Calculations on Hg on the Hf site in monoclinic hafnium oxide (most stable geometry for each charge state) with HSE06 hybrid DFT (remark: not checked against measurements) yield a transition level above valence band (-1/-2) of 1.42 eV, a pressure coefficient of the transition level's height above the valence band (-1/-2) of 13 meV/GPa and a pressure coefficient of the transition level's depth below the conduction band (-1/-2) of -13 meV/GPa.
Calculations on As on the O site in β-gallium oxide [C2/m, monoclinic] (on O bonded to 4 Ga at 2.01 Å on average, magnetization 1 μB per cell at charge +4 and 0 μB per cell at charge +3) with DD-r2SCAN (remark: it has rearranged away from the named sites; one charge is never the lowest (negative U); an unsure charge correction) yield a transition level above valence band (+4/+3) of 2.50 eV and a transition level below conduction band (+4/+3) of 3.04 eV.
With r2SCAN+rVV10 + spin-orbit coupling, we obtain for NH on S's site in free-standing monolayer 1T-HfS2 (remark: such values missed their lab check) a transition level above valence band (+2/0) of -0.80 eV, a transition level below conduction band (+2/0) of 2.36 eV and a transition level relative to the vacuum level (+2/0) of -7.44 eV.
With G₀W₀@r2SCAN + r2SCAN relaxation energies, we obtain for interstitial B in α-Al2O3 [R-3c] (remark: a lower state may be missing; an unsure finite-size correction; the host's gap may be too narrow; not converged with the cell's size; not checked against measurements) a transition level above valence band (+3/+1) of 6.00 eV.
With DD-r2SCAN, we obtain for Au on the Al site in 2H-aluminum nitride (most stable geometry for each charge state) (remark: not checked against measurements) a transition level above valence band (-1/-2) of 3.28 eV, a pressure coefficient of the transition level's height above the valence band (-1/-2) of 9 meV/GPa and a pressure coefficient of the transition level's depth below the conduction band (-1/-2) of 35 meV/GPa.
Calculations on W on the Y site in cubic yttrium oxide [Ia-3, cubic] (at the 8a Wyckoff position with 6 O nearest neighbours, average distance 2.28 Å) with DD-RSH-CAM (remark: spin-orbit coupling matters here, and is left out; less sure for a partly filled d or f shell; the host's gap may be too wide) yield a transition level above valence band (+3/+2) of 3.58 eV, a transition level below conduction band (+3/+2) of 3.51 eV, a transition level above valence band (+2/+1) of 4.36 eV, a transition level below conduction band (+2/+1) of 2.72 eV, a transition level above valence band (+1/0) of 4.96 eV and a transition level below conduction band (+1/0) of 2.13 eV.
Calculations on Se on the O site in monoclinic zirconia [P21/c, monoclinic] (most stable geometry for each charge state) with r2SCAN meta-GGA (remark: not checked against measurements) yield a transition level above valence band (+2/0) of 1.57 eV, a pressure coefficient of the transition level's height above the valence band (+2/0) of -27 meV/GPa and a pressure coefficient of the transition level's depth below the conduction band (+2/0) of 28 meV/GPa.
With DD-RSH-CAM, we obtain for S on Si's site in FeSi-type RuSi [P213] (remark: an unsure finite-size correction; spin-orbit coupling matters here, and is left out; a less sure level; a charge may not be stable; this method missed its lab check) a transition level above valence band (+2/+1) of 0.21 eV and a transition level below conduction band (+2/+1) of 0.26 eV.
With r2SCAN meta-GGA, we obtain for S on Si's site in diamond cubic Si [Fd-3m] (net spin 1 μB at charge +1 and 0 μB at charge 0) (remark: this method missed its lab check) a transition level above valence band (+1/0) of 0.58 eV and a transition level below conduction band (+1/0) of 0.19 eV. Experimentally, Si (Fd-3m) has a defect level below the conduction band of 0.3 eV (single crystal, for S, S0 level (neutral sulfur), donor, thermal emission activation energy, DLTS Arrhenius plot) and a defect level below the conduction band of 0.109 eV (for S, donor, neutral S, optical).
With DD-RSH-CAM, we obtain for P on O's site in B-Nb2O5 [C2/c] (on the 4e site with 2 Nb neighbours at a mean 1.93 Å) (remark: a charge may not be stable; this method missed its lab check) a transition level above valence band (+4/-1) of 4.07 eV and a transition level below conduction band (+4/-1) of 0.90 eV.
With DD-RSH-CAM, we obtain for Hf on the Si site in low quartz (silica) (remark: spin-orbit coupling matters here, and is left out; less sure for a partly filled d or f shell; a charge may not be stable; the carriers may be the host's own; the host's gap may be too wide) a transition level above valence band (+2/+1) of 1.78 eV and a transition level below conduction band (+2/+1) of 9.14 eV.
With HSE06 hybrid DFT, we obtain for In on the C site in 4H-silicon carbide (lattice site of multiplicity 2 and Wyckoff letter b, bonded to 4 Si, bond lengths averaging 1.88 Å) (remark: the host's gap may be too narrow; not checked against measurements) a transition level above valence band (+3/+2) of 0.44 eV, a transition level below conduction band (+3/+2) of 2.70 eV, a transition level above valence band (+2/+1) of 1.01 eV, a transition level below conduction band (+2/+1) of 2.13 eV, a transition level above valence band (+1/0) of 1.63 eV and a transition level below conduction band (+1/0) of 1.51 eV.
Calculations on Sb on the W site in 2H-tungsten diselenide [P63/mmc, hexagonal] with HSE06 hybrid DFT (remark: this method missed its lab check) yield a transition level above valence band (0/-1) of 0.54 eV and a transition level below conduction band (0/-1) of 0.98 eV.
With r2SCAN+rVV10, we obtain for Se-site O in free-standing GaSe single layer (remark: depends on the cell's size; such values missed their lab check) a transition level above valence band (0/-1) of 2.65 eV, a transition level below conduction band (0/-1) of -0.06 eV, a transition level relative to the vacuum level (0/-1) of -3.43 eV, a transition level above valence band (-1/-2) of 3.38 eV, a transition level below conduction band (-1/-2) of -0.79 eV and a transition level relative to the vacuum level (-1/-2) of -2.71 eV.
With r2SCAN+rVV10 with HSE06 band edges + a hydrogenic model with r2SCAN's band mass, we obtain for interstitial Cu in In4AsP3 [P-43m] (an ordered alloy) (remark: a lower state may be missing; less sure for a partly filled d or f shell) a transition level above valence band (+1/0) of 1.14 eV and a transition level below conduction band (+1/0) of 0.01 eV.
Calculations on P at an interstitial site in ordered Hf0.5Zr0.5O2 [P21, monoclinic] (ordered alloy) with DD-RSH-CAM (remark: a lower state may be missing; an unsure finite-size correction; this method missed its lab check) yield a transition level above valence band (+5/+3) of 3.47 eV and a transition level below conduction band (+5/+3) of 3.27 eV.